Computed values

Within PBE, C14 Laves phase Re2Zr is found to have an elastic shear modulus of 65.6 GPa and an E of 181 GPa.